Simulation summary

BiCdTe (R-3m, No. 166) by r2SCAN+D4 => atomic volume 34.3 Å³/atom